[HISS] BaZnCd (C2/m): density of electronic states g(E) within roughly 0.2 eV on either side of the Fermi level = 0.473 states/eV per atom
[HSE06 hybrid DFT] NaLiHg₂I₆ (Cm) (remark: doubtful: it includes the strain energy of another functional's geometry): mixing enthalpy with respect to C2/m NaHgI₃ and C2/m LiHgI₃ = 2.809 meV/atom